At the PBEsol ΔSCF on r2SCAN+rVV10 geometries level, a surface Ti atom (bonded to 4 O, and to F of the adsorbate; 0.8 Å below the adsorbate-free surface's top heavy atom) beside reacted MoF6 (split into F5Mo (on O and Ti) and F (on Ti)) on bare (101) surface of anatase TiO$_2$ (adsorbed at an areal density of 0.86/nm²) (remark: its lab check passed, but had no case like this; its calibration, in a metal, may not carry over; other products may be lower; less sure, as electrons probably drifted into a level that the hole pulls down; less sure for a transition metal in a compound) shows a core-level Ti 2p3/2 binding energy (from the vacuum level of the adsorbate-free surface, calibrated to one measured line) of 463.12 eV. According to PBEsol ΔSCF on r2SCAN+rVV10 geometries, a surface Ti atom (bonded to 3 O, and to O of the adsorbate; 0.7 Å above the adsorbate-free surface's top heavy atom) beside reacted N2O (split into N2 (with no bond to the surface) and O (on Ti)) on TiN(111) slab capped by a complete O plane in place of the next N plane, with one O–H bond per three capping O atoms (adsorbed at an areal density of 1.08/nm²) (remark: its lab check passed, but had no case like this; an idealized termination; its calibration, in a metal, may not carry over; other products may be lower) has a core-level Ti 2p3/2 binding energy (from the Fermi level, calibrated to one measured line) of 455.37 eV. At the RPBE ΔSCF on r2SCAN+rVV10 geometries level, a surface Ti atom (bonded to 7 Si, and to C of the adsorbate; level with the adsorbate-free surface's top heavy atom) beside intact adsorbed SiMe3(NHSiMe3) on pristine C54 TiSi$_2$(001) (adsorbed at an areal density of 0.64/nm²) (remark: its lab check passed, but had no case like this; the thin slab distorts; the surface is metastable, as it has a lower form; its calibration, in a metal, may not carry over; a bond of the surface opens) shows a core-level Ti 2p3/2 binding energy (from the Fermi level, calibrated to one measured line) of 453.91 eV. According to PBEsol ΔSCF on r2SCAN geometries, a Ti atom (bonded to 3 O at 2.00 to 2.22 Å and 3 N at 2.06 to 2.07 Å; in the electrode's outer plane that the polarization points towards) in a stack of o-phase Hf$_{0.5}$Zr$_{0.5}$O$_2$ MIM stack with TiN(111) as both electrodes (remark: atoms' shifts narrowly missed their lab check; one small model of the interface; the stack's own moments are left out) has a core-level Ti 2p3/2 binding energy (from the Fermi level, calibrated to one measured line) of 455.50 eV, a core-level Ti 2p binding-energy shift (relative to the mean line inside the electrode) of -0.06 eV, an initial-state part of the Ti 2p shift (relative to the mean line inside the electrode) of 0.01 eV and a final-state (screening) part of the Ti 2p shift (relative to the mean line inside the electrode) of -0.07 eV. At the HSE06 ΔSCF on r2SCAN+rVV10 geometries level, a Ti atom (bonded to 4 Br, and to 2 O of the surface) of intact adsorbed TiBr4 on non-crystalline Al$_2$O$_3$ carrying 7.2 OH per nm² of surface (adsorbed at an areal density of 0.90/nm²) (remark: its lab check passed, but had no case like this; one small patch, and a learned potential made the glass; the surface is metastable, as it has a lower form; partly dissociated, with a bond stretched by over 18%; its calibration, in a metal, may not carry over; a bond of the surface opens; less sure, as electrons probably drifted into a level that the hole pulls down; less sure for a transition metal in a compound) shows a core-level Ti 2p3/2 binding energy (from the vacuum level of the adsorbate-free surface, calibrated to one measured line) of 462.73 eV. According to LAK ΔSCF on r2SCAN geometries, a Ti atom (bonded to 2 O at 1.87 to 2.01 Å and 5 N at 2.09 to 2.40 Å; in the electrode's outer plane) in a stack of monoclinic HfO2(010) between TiN(001) electrodes with 7.5 more O per nm² (remark: atoms' shifts narrowly missed their lab check; one small model of the interface) has a core-level Ti 2p3/2 binding energy (from the Fermi level, calibrated to one measured line) of 456.19 eV and a core-level Ti 2p binding-energy shift (relative to the mean line inside the electrode) of 1.17 eV. At the r2SCAN ΔSCF on r2SCAN+rVV10 geometries level, a Ti atom (bonded to 4 Br, and to Ru of the surface) of intact adsorbed TiBr4 on pristine RuAl (110) facet (adsorbed at an areal density of 1.00/nm²) (remark: its lab check passed, but had no case like this; partly dissociated, with a bond stretched by over 18%; its calibration, in a metal, may not carry over; at best metastable, as a reacted form is lower; less sure for a transition metal in a compound) shows a core-level Ti 2p3/2 binding energy (from the Fermi level, calibrated to one measured line) of 454.64 eV. At the RPBE ΔSCF on r2SCAN+rVV10 geometries level, a Ti atom (bonded to 4 Cl, and to O and Ru of the surface) of intact adsorbed TiCl4 on Ru(0001), with a quarter layer of O in hcp hollows (2×2) (coverage 0.99 per nm²) (remark: its lab check passed, but had no case like this; partly dissociated, with a bond stretched by over 18%; its calibration, in a metal, may not carry over; at best metastable, as a reacted form is lower; a bond of the surface opens; less sure for a transition metal in a compound) shows a core-level Ti 2p3/2 binding energy (from the Fermi level, calibrated to one measured line) of 455.34 eV. According to PBEsol ΔSCF on r2SCAN geometries, a Ti atom (bonded to 1 O at 2.32 Å, 3 Al at 2.73 to 3.07 Å and 4 Ti at 2.89 to 3.00 Å; 2.3 Å from the defect's centre; 0.3 Å outside the electrode's outer plane) at a C vacancy (2.0 Å into the electrode from the electrode's outer plane) in a stack of monoclinic HfO$_2$(001) sandwiched between Ti$_3$AlC(001) electrodes (remark: atoms' shifts narrowly missed their lab check; one small model of the interface; the stack's own moments are left out) has a core-level Ti 2p3/2 binding energy (from the Fermi level, calibrated to one measured line) of 454.82 eV, a core-level Ti 2p binding-energy shift (relative to the mean line inside the electrode without the defect) of 0.23 eV, an initial-state part of the Ti 2p shift (relative to the mean line inside the electrode without the defect) of 0.56 eV and a final-state (screening) part of the Ti 2p shift (relative to the mean line inside the electrode without the defect) of -0.33 eV.